Calculated properties

| Compound | Case | Functional | Remark | Result |
|---|---|---|---|---|
| anatase-type TiO$_2$ containing 2 interstitial H and 2 Ti-site Ga for every 8 formula units | most stable of the configurations tested, unstressed, P21 space group | HSE06 on r²SCAN+rVV10 geometries | not checked against measurements | theoretical bandgap energy 3.7 eV |
| monoclinic P21/c ZrO$_2$ co-doped with Y (6.25%) and Nb (6.25%) on the cation sublattice | lattice-matched to the polar phase's (001) plane under +2% biaxial strain, own minimum-energy orientation, cation disorder from a single Zr$_{28}$Y$_2$Nb$_2$O$_{64}$ SQS | GGA-PBEsol | not checked against measurements | theoretical bandgap energy (counting any defect levels) 3.1 eV |
| yttrium and tantalum co-doped tetragonal-phase ZrO$_2$ (P42/nmc), at 12.5% and 12.5% of cation sites, respectively | zero stress, one Zr$_{24}$Y$_4$Ta$_4$O$_{64}$ special quasirandom structure (SQS) | HSE06 on r²SCAN+rVV10 geometries | not checked against measurements | theoretical bandgap energy (counting any defect levels) 5.4 eV |
| monoclinic (P21/c) ZrO2 with Ge on 6.25% of the cation sites and uncompensated vacancies on 3.12% of the O sites | stress-free, one quasi-random Zr30Ge2O62 cell | HSE | not checked against measurements | theoretical bandgap energy (counting any defect levels) 3.3 eV |
| zinc blende Al$_{0.75}$Sc$_{0.25}$N doped with Ge on 12.5% of cation sites, charge-compensated by cation vacancies on 4.17% of cation sites | zero stress, one Al$_{28}$Sc$_{12}$Ge$_6$N$_{48}$ special quasirandom structure (SQS) | HSE06 on r²SCAN+rVV10 geometries | this method missed its lab check | theoretical bandgap energy (counting any defect levels) 2.8 eV |
| rutile TiO2 with 1 Ba for Ti and 2 interstitial H in 8 formula units | lowest arrangement found, stress-free, space group Cm | r²SCAN+rVV10 | not checked against measurements; the rutile cell is partly reconstructed | theoretical bandgap energy 3.0 eV |
| AbA-BcB-AbA-BaB-AcA-stacked 5-layer WSe$_2$ | sites labeled bottom to top, uppercase for anions and lowercase for cations | rev-vdW-DF2 with spin-orbit coupling | not checked against measurements | theoretical bandgap energy 0.9 eV |
| tetragonal (P42/nmc) Hf0.5Zr0.5O2 with Ge on 6.25% of the cation sites | stress-free, one quasi-random Hf15Zr15Ge2O64 cell | r²SCAN+rVV10 | not checked against measurements | theoretical bandgap energy (counting any defect levels) 4.8 eV |
| tetragonal (P42/nmc) ZrO2 with Sc on 6.25% of the cation sites and compensating vacancies on 1.56% of the O sites | clamped to the polar phase's (001) plane at -3% biaxial strain, in its own lowest orientation, one quasi-random Zr30Sc2O63 cell | r²SCAN | not checked against measurements | theoretical bandgap energy (counting any defect levels) 4.4 eV |
| Ga/Ta co-substituted anatase TiO$_2$ with 2 Ga and 2 Ta on the Ti sublattice per 8 f.u. | lowest-energy arrangement identified, zero stress, space group C2/m | GGA-PBEsol | not checked against measurements | theoretical bandgap energy 2.4 eV |
| t-Hf$_{0.5}$Zr$_{0.5}$O$_2$:Sb (P42/nmc) with 12.5% Sb on the cation sublattice and 3.12% charge-compensating V_O on the O sublattice | zero stress, one Hf$_{14}$Zr$_{14}$Sb$_4$O$_{62}$ special quasirandom structure (SQS) | HSE06 on r²SCAN+rVV10 geometries | not checked against measurements; the tetragonal cell is distorted, and is tetragonal only on average | theoretical bandgap energy (counting any defect levels) 3.8 eV |
| AbA BcB-stacked parallel heterobilayer of MoSe$_2$ atop WSe$_2$ | sites labeled bottom to top, uppercase for anions and lowercase for cations, strained to the same lattice parameter | optB86b-vdW | not checked against measurements | theoretical bandgap energy 1.3 eV |
| t-Hf$_{0.5}$Zr$_{0.5}$O$_2$:Gd (P42/nmc) with 6.25% Gd on the cation sublattice and 1.56% charge-compensating V_O on the O sublattice | lattice-matched to the polar phase's (001) plane under +3% biaxial strain, own minimum-energy orientation, cation disorder from a single Hf$_{15}$Zr$_{15}$Gd$_2$O$_{63}$ SQS | DFT-LDA | not checked against measurements; the tetragonal cell is distorted, and is tetragonal only on average; 4f levels left out | theoretical bandgap energy (counting any defect levels) 3.8 eV |
| t-ZrO$_2$:Co (P42/nmc) with 6.25% Co on the cation sublattice and 3.12% charge-compensating V_O on the O sublattice | zero stress, one Zr$_{30}$Co$_2$O$_{62}$ special quasirandom structure (SQS) | HSE | not checked against measurements | theoretical bandgap energy (counting any defect levels) 4.7 eV |
| hexagonal wurtzite AlN containing indium on 8.33% of cation sites, arranged as whole columns along [0001] | Al$_{44}$In$_4$N$_{48}$ periodic cell, no epitaxial constraint, relaxed lattice | HSE | this method missed its lab check | theoretical bandgap energy (counting any defect levels) 4.9 eV |
| w-AlN:B with B at 4.17% of cation sites | (0001) film, -3% biaxial strain, Al$_{46}$B$_2$N$_{48}$ SQS cell, homogeneous polarization switching via the h-BN-like structure | HSE06 on r²SCAN+rVV10 geometries | - | theoretical bandgap energy (at the transition state) 5.2 eV |
| polar orthorhombic (Pca21) HfO2 with Ti on 12.5% of the cation sites | stress-free, one quasi-random Hf28Ti4O64 cell, lowest unconstrained path found for polarization reversal in 32 formula units | HSE06 on r²SCAN+rVV10 geometries | the saddle is unconfirmed | theoretical bandgap energy (at the transition state) 5.1 eV |
| wurtzite GaN alloyed with Li and Ta at 8.33% and 8.33% of the cation sites, respectively | zero stress, one Ga$_{40}$Li$_4$Ta$_4$N$_{48}$ special quasirandom structure (SQS) | HSE | this method missed its lab check | theoretical bandgap energy (counting any defect levels) 2.2 eV |
| gadolinium and tantalum co-doped tetragonal-phase HfO$_2$ (P42/nmc), at 6.25% and 6.25% of cation sites, respectively | zero stress, one Hf$_{28}$Gd$_2$Ta$_2$O$_{64}$ special quasirandom structure (SQS) | r²SCAN | not checked against measurements; the tetragonal cell is distorted, and is tetragonal only on average; 4f levels left out | theoretical bandgap energy (counting any defect levels) 4.4 eV |
| w-AlN:Sb with Sb at 16.7% of cation sites | zero stress, one Al$_{40}$Sb$_8$N$_{48}$ special quasirandom structure (SQS) | HSE | this method missed its lab check | theoretical bandgap energy (counting any defect levels) 1.1 eV |
| t-phase ZrO$_2$ (P42/nmc) doped with 3.12% Ga (cation-site basis) and 1.56% F (anion-site basis) | zero stress, one Zr$_{31}$GaO$_{63}$F special quasirandom structure (SQS) | HSE06 on r²SCAN+rVV10 geometries | not checked against measurements | theoretical bandgap energy (counting any defect levels) 5.8 eV |
| layered hexagonal (held flat) GaN with Sc on 33.3% of the cation sites, with the dopants confined to every second basal plane | stress-free, Ga32Sc16N48 cell | HSE06 on r²SCAN+rVV10 geometries | this method missed its lab check | theoretical bandgap energy (counting any defect levels) 2.0 eV |
| Sm:HfO$_2$ in the antipolar Pbca phase, 12.5 cation% Sm, with compensating V_O on 3.12% of O sites | zero stress, one Hf$_{28}$Sm$_4$O$_{62}$ special quasirandom structure (SQS) | r²SCAN+rVV10 | not checked against measurements; 4f levels left out | theoretical bandgap energy (counting any defect levels) 4.5 eV |
| planar-constrained hexagonal h-AlN with 50% of the cations replaced by Sc | wz (0001) in-plane lattice, ε$_∥$ = +2%, 1 SQS, Al$_{24}$Sc$_{24}$N$_{48}$ | r²SCAN+rVV10 | the same calculation in HSE06 missed its lab check | theoretical bandgap energy (counting any defect levels) 1.4 eV |
| HfO$_2$:La (Pca2₁, 6.25% cation-site substitution, 1.56% of O sites vacant for charge balance) | zero pressure, single Hf$_{30}$La$_2$O$_{63}$ SQS realization, uniform (no nucleation or domain walls) switching through the tetragonal phase | HSE06 on r²SCAN+rVV10 geometries | the tetragonal structure is distorted | theoretical bandgap energy (at the transition state) 5.8 eV |
| w-AlN:Sb with Sb at 25% of cation sites | zero stress, one Al$_{36}$Sb$_{12}$N$_{48}$ special quasirandom structure (SQS) | r²SCAN+rVV10 | the same calculation in HSE06 missed its lab check | theoretical bandgap energy (counting any defect levels) 1.1 eV |
| wurtzite AlN alloyed with Ca and Ti at 4.17% and 4.17% of the cation sites, respectively | zero stress, one Al$_{44}$Ca$_2$Ti$_2$N$_{48}$ special quasirandom structure (SQS) | r²SCAN+rVV10 | the same calculation in HSE06 missed its lab check | theoretical bandgap energy (counting any defect levels) 3.0 eV |
| Al,Ta-codoped polar orthorhombic ZrO$_2$ (Pca2₁) with 3.12% Al and 3.12% Ta on the cation sites | zero pressure, single Zr$_{30}$AlTaO$_{64}$ SQS realization, uniform (no nucleation or domain walls) switching through the tetragonal phase | HSE06 on r²SCAN+rVV10 geometries | - | theoretical bandgap energy (at the transition state) 5.5 eV |
| antipolar o-HfO$_2$ (Pbca) with Ti substituted at 6.25% of the cation sites | lattice-matched to the polar phase's (001) plane under +3% biaxial strain, own minimum-energy orientation, cation disorder from a single Hf$_{30}$Ti$_2$O$_{64}$ SQS | HSE06 on r²SCAN+rVV10 geometries | not checked against measurements | theoretical bandgap energy (counting any defect levels) 4.5 eV |
| zinc blende AlN with Ga on 8.33% of the cation sites | stress-free, one quasi-random Al44Ga4N48 cell | HSE06 on r²SCAN+rVV10 geometries | this method missed its lab check | theoretical bandgap energy (counting any defect levels) 4.5 eV |
| antipolar Pbca Hf$_{0.5}$Zr$_{0.5}$O$_2$ co-doped with 6.25% La and 6.25% Y on the cation sublattice and charge-compensated by 3.12% vacancies on the O sublattice | zero stress, one Hf$_{14}$Zr$_{14}$La$_2$Y$_2$O$_{62}$ special quasirandom structure (SQS) | GGA-PBEsol | not checked against measurements | theoretical bandgap energy (counting any defect levels) 3.7 eV |
| polar orthorhombic (Pca21) ZrO$_2$ with Ce on 18.8% of the cation sites | zero stress, one Zr$_{26}$Ce$_6$O$_{64}$ special quasirandom structure (SQS) | HSE06 on r²SCAN+rVV10 geometries | not checked against measurements | theoretical bandgap energy (counting any defect levels) 3.8 eV |